DFT results

## one W atom on free-standing monolayer 1H-WS2 with two S vacancies, one in each face and as close as they can be, where it lands
r²SCAN+rVV10 results
remark: this method missed its lab check
out-of-plane distance from the centre plane of the sheet: 1.57 Å

## one Sb atom on free-standing monolayer 1H-TaS2 with one Ta vacancy, at its deepest site
rev-vdW-DF2 results
out-of-plane distance from the centre plane of the sheet: 0.00 Å
net atomic charge of Sb from Bader analysis: 1.23 e
Sb magnetic moment (Hirshfeld): 0.00 μB
total magnetization: 0 μB
nearest-neighbor Sb–S distance: 2.61 Å
nearest-neighbor Sb–Ta distance: 3.44 Å

## single Ca atom on freestanding pristine monolayer WS2 in the 1H phase, at its landing site
r²SCAN+rVV10 results
remark: this method missed its lab check
out-of-plane distance from the centre plane of the sheet: 3.61 Å

## one Sc atom on suspended graphene with a H-saturated double vacancy, each of its 4 edge atoms bearing one H, at its energetically most favourable site
r²SCAN+rVV10 results
out-of-plane distance from the centre plane of the sheet: 0.93 Å
net atomic charge of Sc from Bader analysis: 1.67 e
nearest-neighbor Sc–C distance: 2.26 Å